Task: estimate the PBEsol on r²SCAN+rVV10 geometries result for (Ta, N) co-substituted perovskite BaTiO3 (1 Ta on Ti sites and 1 N on O sites per 8 formula units) (stress-free monoclinic Cm phase, most stable ordering found, pseudocubic frame with a ≤ b ≤ c) (remark: not checked against measurements).
Answer: average barium Born charge along a 2.80 e, average Born dynamical charge of Ba along b 2.80 e, average Born effective charge of Ba along the c axis 2.78 e, average titanium Born charge along a 6.26 e, average Born dynamical charge of Ti along b 6.26 e and average Born effective charge of Ti along the c axis 6.03 e